Calculated properties

crystal; case; theory; remark; result
α-cristobalite SiO2(101) with 4.9 single silanols per nm²; reaction O-H* + HfCp(NMe2)3 → O-Hf(C5H5)(NMe2)2* + HNMe2 (HfCp(NMe2)3 = (cyclopentadienyl)tris(dimethylamido)hafnium), 1.63 nm² cell; r2SCAN+rVV10; -; d_Hf-O (new bond, product state) 1.96 Å
clean TiN(100); "MoCl5 adsorbed on a full inhibitor layer of benzaldehyde (bound by benzaldehyde → benzaldehyde*; 2.2 per nm²), 1.78 nm² cell"; transition-state theory on r2SCAN+rVV10; "not checked against measurements; with estimated vibrations"; "Arrhenius E_a for molecular desorption at 400 °C 4.42 eV; log10 of the pre-exponential factor for molecular desorption in s⁻¹ at 400 °C 19.3; lg(k_des/s⁻¹), molecular desorption, T = 250 °C -23.3; lg(k_des/s⁻¹), molecular desorption, T = 400 °C -13.8; lg(k_des/s⁻¹), molecular desorption, T = 550 °C -7.8"